Simulation summary

Formula	Symmetry	System	Theory	Result
Hf3Zr9O4	R32	(10-14) surface	r²SCAN	surface energy 2.1 J/m²
CaMgTe2	No. 166	-	HSE06	theoretical band gap 2.4 eV